crystal & space group & system & theory & remark & formation energy with Fermi level in mid gap [eV] \\
\hline
HfO$_2$ & No. 137 & substitutional N on the O site, in the growth that favours it most, with chemical potentials relative to the elements of -1.03 eV for N and -3.99 eV for O & r²SCAN with HSE06 band edges & not checked against measurements & 1.23 \\